{"formula": "InGaO3", "sg": "Pna21", "xc": "HSE06 hybrid DFT", "net magnetization [μB per atom]": 0.0}
{"formula": "(H3O)NH4Ge2I6", "sg": "R3", "xc": "r2SCAN+rVV10", "volumetric mass density [g/cm³]": 3.88, "energy above the lowest-energy combination of other phases [meV per atom]": 33, "cohesive energy E_c [eV per atom]": 2.86}
{"formula": "Zn₄InAlAs₂Se₄", "sg": "No. 5", "xc": "r2SCAN meta-GGA", "rigidity modulus [GPa]": 31, "elastic modulus [GPa]": 80}
{"formula": "RhPt₅ intermetallic", "sg": "No. 164", "case": "(10-13) facet", "xc": "r2SCAN meta-GGA", "electron work function [eV]": 5.6}
{"formula": "Si₉O₄N₆", "sg": "No. 4", "xc": "r2SCAN meta-GGA", "bulk modulus [GPa]": 126}
{"formula": "K₁₅Ga₇Al₈O₂₈(NH₂)F₃", "sg": "No. 1", "xc": "HSE06 hybrid DFT", "calculated E_g [eV]": 5.0}
{"formula": "BN", "sg": "F-43m", "case": "(110) surface", "xc": "r2SCAN meta-GGA", "VBM depth below vacuum [eV]": 6.1}
{"formula": "iron titanium tin oxide (FeTi₅Sn₂O₁₆)", "sg": "No. 12", "xc": "r2SCAN+U", "volumetric mass density [g/cm³]": 5.03}
{"formula": "bismuth magnesium telluride (Bi₂MgTe₄)", "sg": "No. 166", "xc": "r2SCAN+rVV10", "volumetric mass density [g/cm³]": 6.94, "energy above the lowest-energy combination of other phases [meV per atom]": 9, "cohesive energy E_c [eV per atom]": 2.89}
{"formula": "copper zinc zirconium nitride (CuZn₃Zr₄N₈)", "sg": "No. 8", "case": "neutral N vacancy (V_N), N-rich", "xc": "r2SCAN meta-GGA", "E_form [eV]": -0.4}
{"formula": "Ta₄₈Ge₁₅Sb", "sg": "No. 1", "case": "dilute solid solution of antimony", "xc": "DFT (PBEsol)", "dissolution energy of the dopant [eV]": 0.28, "dissolution energy per dopant atom at saturation [eV]": 0.89, "dopant relaxation volume [Å3]": 7.2, "vacancy–solute binding energy E_b [eV]": 0.76}
{"formula": "LiMg7Hg23BS32", "sg": "Cm", "xc": "HSEsol", "energy above the lowest-energy combination of other phases [meV per atom]": 35}
{"formula": "YIn(BO₃)₂", "sg": "No. 148", "xc": "HSE06 hybrid DFT", "net magnetization [μB per atom]": 0.0}
{"formula": "Co₃CuGa₄ intermetallic", "sg": "No. 229", "case": "(110) facet", "xc": "the study of adsorption in HSE06 (starting from r2SCAN+rVV10's structures)", "HSE06 adsorption energy of H [eV]": 0.09}
{"formula": "Ni2GeSi3", "sg": "R3m", "case": "(0001) surface", "xc": "learned potential, on a structure that it relaxed and DFT didn't", "MLIP adsorption energy of CO at the MLIP-relaxed geometry, without DFT relaxation [eV]": -0.11}
{"formula": "CaHfZr2C2N2", "sg": "R3m", "case": "(01-18) surface", "xc": "r2SCAN meta-GGA", "surface energy σ [J m-2]": 1.4}
{"formula": "Ca₁₆La₇ZnSb₈O₄₈", "sg": "No. 1", "xc": "r2SCAN meta-GGA", "E_form [eV per atom]": -2.8}
{"formula": "Mg11Cd6SnSe6S12", "sg": "P1", "xc": "HSEsol", "calculated E_g^SOC [eV]": 1.97, "volumetric mass density [g/cm³]": 3.62, "energy above the lowest-energy combination of other phases [meV per atom]": 88}
{"formula": "lithium yttrium tin silicide (Li₂Y₁₄SnSi₁₅)", "sg": "No. 25", "xc": "r2SCAN meta-GGA", "V/N [Å³/atom]": 22}
{"formula": "Ni₅Cu₂Zn₆ intermetallic", "sg": "No. 217", "xc": "r2SCAN meta-GGA", "bulk modulus [GPa]": 151}
{"formula": "LuRh₂Pb intermetallic", "sg": "No. 225", "case": "(211) facet", "xc": "DFT (PBEsol)", "surface energy σ [J m-2]": 1.4}
{"formula": "Sc₈V₇O₂₈(NO₄)", "sg": "No. 121", "xc": "HSE06 hybrid DFT", "volumetric mass density [g/cm³]": 3.76, "energy above the lowest-energy combination of other phases [meV per atom]": 42}
{"formula": "Ni₆PtGa intermetallic", "sg": "No. 225", "case": "H in an interstitial position (Hᵢ)", "xc": "r2SCAN meta-GGA", "Δμ_tot of the cell upon incorporation of a single H atom [μB]": -0.75, "drop in the cell's total magnetization with one H atom added [μB]": 0.75}
{"formula": "LaDyO2Cl2", "sg": "P4mm", "xc": "r2SCAN+rVV10", "remark": "4f moments left out", "net magnetization [μB per atom]": 0.0}
{"formula": "cesium scandium selenide (Cs₂Sc₆Se₉)", "sg": "No. 162", "xc": "r2SCAN meta-GGA", "specific surface energy of the easiest face in its most favourable termination [J m-2]": 0.24}
{"formula": "zinc metaarsenite (ZnAs₂O₄)", "sg": "No. 128", "xc": "r2SCAN+rVV10", "net magnetization [μB per atom]": 0.0}
{"formula": "Li2GeSe2S", "sg": "Cmc21", "xc": "r2SCAN+rVV10", "bulk modulus [GPa]": 34}
{"formula": "yttrium copper oxide (YCuO₂)", "sg": "No. 11", "case": "no spin", "xc": "r2SCAN+U", "volumetric mass density [g/cm³]": 4.83}
{"formula": "aluminum tantalum selenide (AlTa₉Se₁₉)", "sg": "No. 8", "xc": "r2SCAN+D4", "remark": "the magnetic order is undecided", "net magnetization [μB per atom]": 0.0}
{"formula": "bismuth selenide (Bi₂Se)", "sg": "No. 164", "xc": "r2SCAN+rVV10", "volumetric mass density [g/cm³]": 8.65, "energy above the lowest-energy combination of other phases [meV per atom]": 13, "cohesive energy E_c [eV per atom]": 2.83, "D(E_F) [per eV per atom]": 0.07}
{"formula": "strontium bismuth cadmium oxide (Sr₃Bi₈CdO₂₄)", "sg": "No. 162", "xc": "r2SCAN+rVV10", "E_form [eV per atom]": -1.4}
{"formula": "gallium monoxide (GaO)", "sg": "No. 166", "xc": "r2SCAN meta-GGA", "clamped-ion permittivity ε_∞ computed with the r2SCAN functional": 5.01}